{"formula": "CaRhSb2", "sg": "P4/nmm", "xc": "DFT-PBEsol", "remark": "without LO-TO splitting", "highest optical phonon frequency at Γ [cm⁻¹]": 208}